Task: estimate the r2SCAN meta-GGA result for Sr<sub>3</sub>SnSeS<sub>3</sub> [Pm-3m].
Answer: bulk modulus 52 GPa

Task: estimate the r2SCAN+rVV10 result for HoNb4Se8 [P63/mmc].
Answer: bulk modulus 68 GPa